According to r²SCAN, MnCoRhSb (F-43m) has a ΔEf of -0.3 eV atom⁻¹.

At the r²SCAN level, AgGaSiO5 (C2/c) shows a ΔEf of -1.8 eV atom⁻¹.

According to r²SCAN+rVV10, CuGe2Sb2 (P3m1) has a ΔEf of 0.0 eV atom⁻¹.

At the r²SCAN+rVV10 level, Hg₃Bi₂P₄ (Pm, monoclinic) shows a ΔEf of 0.0 eV atom⁻¹.

At the r²SCAN+U level, NiCoIr2O6 (R3) shows a ΔEf of -1.0 eV atom⁻¹.

According to r²SCAN, Pd₅Ag₂Si₃ (Pmc2₁, orthorhombic) has a ΔEf of -0.5 eV atom⁻¹.

As measured, MgTe (phase not stated) has a formation enthalpy of -50 kcal/mol (298 K). At the r²SCAN level, B8 magnesium telluride shows a ΔEf of -1.0 eV atom⁻¹.

According to r²SCAN+U, V2MoO5 (P-1) has a ΔEf of -2.3 eV atom⁻¹.

At the r²SCAN level, CeYPaO6 (P3m1) shows a ΔEf of -3.9 eV atom⁻¹.

At the r²SCAN level, V₂FeH₆ (I4/mmm, tetragonal) shows a ΔEf of -0.1 eV atom⁻¹.

At the r²SCAN level, Ga₈C (C2/m, monoclinic) shows a ΔEf of 0.1 eV atom⁻¹.

At the r²SCAN+rVV10 level, Cu3WSe5 (P-3) shows a ΔEf of -0.3 eV atom⁻¹.

According to r²SCAN+rVV10, Rh₅As₄P (Pmc2₁, orthorhombic) has a ΔEf of -0.6 eV atom⁻¹.

At the r²SCAN level, CdZn₄O₅ (P3m1, trigonal) shows a ΔEf of -1.5 eV atom⁻¹.

At the r²SCAN+rVV10 level, V₃PdSb₃ (Cm, monoclinic) shows a ΔEf of -0.3 eV atom⁻¹.

According to GGA-PBEsol, Nb₃CrZn₂C (Fd-3m, cubic) has a ΔEf of -0.2 eV atom⁻¹.

According to r²SCAN, Mg₁₉C₃N₇S₂I (P6₃/mmc, hexagonal) has a ΔEf of -0.7 eV atom⁻¹.

According to r²SCAN, YRhWO₆ (P2₁/c, monoclinic) has a ΔEf of -2.4 eV atom⁻¹.

According to r²SCAN+rVV10, ZrAsF (Pc, monoclinic) has a ΔEf of -2.3 eV atom⁻¹.

At the r²SCAN level, TlCd₂AuS₄ (I4/m, tetragonal) shows a ΔEf of -0.4 eV atom⁻¹.

According to r²SCAN, LaIn2 (Imma) has a ΔEf of -0.7 eV atom⁻¹.

According to r²SCAN, CaRu₂Se₅ (Pca2₁, orthorhombic) has a ΔEf of -0.8 eV atom⁻¹.

At the r²SCAN+rVV10 level, In₅AsP₄ (I-4, tetragonal) shows a ΔEf of -0.4 eV atom⁻¹.

At the r²SCAN level, Sc₆Ge (P2₁, monoclinic) shows a ΔEf of -0.3 eV atom⁻¹.

At the r²SCAN level, Y₄GaN₅ (R-3m, rhombohedral) shows a ΔEf of -1.4 eV atom⁻¹.

At the r²SCAN level, Ba₂RuO₆ (Fm-3m, cubic) shows a ΔEf of -1.8 eV atom⁻¹.

According to HSE, BaLaGaReO6 (P-43m) has a ΔEf of -2.4 eV atom⁻¹.

According to r²SCAN+rVV10, Bi₄As₂S₃ (Pnma, orthorhombic) has a ΔEf of -0.2 eV atom⁻¹.

At the r²SCAN level, KAl₂SbO₆ (I4/mmm, tetragonal) shows a ΔEf of -2.2 eV atom⁻¹.

At the r²SCAN level, Ni₂ZrS₄ (Cm, monoclinic) shows a ΔEf of -1.0 eV atom⁻¹.

At the r²SCAN level, Cu₂VO₅ (P-1, triclinic) shows a ΔEf of -1.5 eV atom⁻¹.

According to r²SCAN, Pd3AgGe (P21/c) has a ΔEf of -0.3 eV atom⁻¹.